- AuIrNi2 [Pmmm]: DFT (PBE) calculated band gap 0.00 eV
- InGaP2 [Pmn21], (100) surface, 8.1 Å film: HSE06@PBE calculated band gap 2.38 eV [measured: InGaP2 (phase not stated): band gap 1.83 eV (p-type layer in tandem cell)]
- β-N4Sn3, (0001) face, 5.2 Å slab: PBE+D3 calculated band gap 0.00 eV [measured: bulk N4Sn3 (γ, spinel, Fd-3m): band gap 1.55 eV]
- ordered Ba0.5Sr0.5O, (11-20) slab, ≈8-Å-thick layer, film plane {110} in the underlying cubic frame: DFT (PBE) calculated band gap 1.72 eV
- Bi2KLiO6 [R32]: r2SCAN meta-GGA calculated band gap 0.34 eV
- InN3Sc2 [P4/mmm]: DFT (PBEsol) calculated band gap 0.20 eV
- AgCu3O2 [R-3m]: DFT-LDA calculated band gap 0.62 eV
- IrPt [P4/mmm]: r2SCAN meta-GGA calculated band gap 0.00 eV